First-principles data

## a-HfO2 (6.7 OH/nm²), reaction C4H11O3Si* + H2O → Si(nBu)(OH)3 + OH* at a full inhibitor layer of butyltrihydroxysilane (bound by Si(nBu)(OH)3 + OH* → SiC4H11O3* + H2O; 4.2 per nm²), 1.19 nm² cell
r2SCAN+rVV10 results
remark: one patch of a glass that a learned potential made; the reference surface relaxed to a lower form
Bader atomic charge of the Hf atom taking part in the reaction, at the transition state: 2.76 e
Bader atomic charge of the H atom taking part in the reaction, at the transition state: 0.65 e